According to MACE-MPA-0 (machine-learned potential), rhombohedral In1 O3 Sc1 (#155) has a formation enthalpy of -2.7 eV atom⁻¹.